Computed values

formula	symmetry	theory	saturation magnetic polarisation Js [T]	spin polarization at EF [%]
IrV2Se6	P-1	r²SCAN+rVV10	0.090	-20
Ce₆Mg₂₃Sb	Fm3̄m	r2SCAN meta-GGA	0.039	3